First-principles data

BiSbSeTe2, sheet / DFT (LDA) (remark: doubtful) / ionization energy 5.4 eV